DFT results

formula & theory & remark & transition level above valence band (0/-1) [eV] & transition level below conduction band (0/-1) [eV] & transition level relative to the vacuum level (0/-1) [eV] & transition level above valence band (-1/-2) [eV] & transition level below conduction band (-1/-2) [eV] & transition level relative to the vacuum level (-1/-2) [eV] \\
\hline
Hf substituting for W adjacent to V_S in free-standing monolayer 2H-WS₂ & rev-vdW-DF2 & such values missed their lab check & 0.57 & 1.29 & -5.36 & 1.62 & 0.24 & -4.31 \\